First-principles data

| formula | space group | system | theory | remark | result |
|---|---|---|---|---|---|
| HfFe2Pd9 | P4/mmm | +2% biaxial strain in the (110) plane | PBEsol+DMFT | - | theoretical bandgap 0.00 eV |
| Sc2FeAlC | P4/mmm | at 9 GPa | MACE-MPA-0 (machine-learned potential) | - | volume per atom 14.0 Å³ per atom |
| AgCuHgGeS4 | #40 | - | PBEsol | - | formation energy per atom -0.20 eV/atom |
| SbN2F5 | #71 | - | rev-vdW-DF2 | - | theoretical direct gap Eg,dir 3.879 eV |
| CoCu2Al4 | #12 | (001) in-plane biaxial strain of +3% | HSE06 | - | density of states within about 0.2 eV of the Fermi energy 0.312 states/eV per atom |
| Ru2Pt7 | #162 | - | LDA | - | formation energy per atom 0.01 eV/atom |
| Fe3CoPd4 | #12 | - | EAM (force field) | without LO-TO splitting | highest Γ-point phonon frequency 248 cm⁻¹ |
| Ti4RuAl5 | #123 | - | PET-OMat-S (machine-learned potential) | - | volume per atom 15.9 Å³ per atom |
| TaPtSi | #189 | - | r2SCAN | - | density of states within about 0.2 eV of the Fermi energy 0.527 states/eV per atom; Hill shear modulus 114.6 GPa; Young's modulus (Voigt–Reuss–Hill average) 296.4 GPa; elastic stiffness coefficient c11 394.0 GPa; elastic stiffness coefficient c12 178.7 GPa; elastic stiffness coefficient c13 166.8 GPa |
| strontium orthosilicate (Sr2SiO4) | #139 | - | vdW-DF-C09 | without LO-TO splitting | highest Γ-point phonon frequency 628 cm⁻¹ |
| europium diselenide (EuSe2) | #129 | - | HSEsol | - | theoretical bandgap 0.00 eV |
| MgIn2 | #139 | under uniaxial strain of +1.5% in the [110] direction | MACE-MPA-0 (machine-learned potential) | - | volume per atom 24.8 Å³ per atom |